Mg3BN3 (magnesium boron nitride) in P6_3/mmc, under biaxial strain of -0.8% in the (10-10) plane by DFT (r2SCAN) → strain energy Es 0.977 meV per atom, direction-averaged in-plane stress σip (positive for tension) -1.594 GPa
GaAl2P2As in I-4m2, +4.5% uniaxial deformation along [110], cell otherwise fixed by DFT-PBEsol → strain energy Es 15.65 meV per atom, tension-positive uniaxial stress 5.287 GPa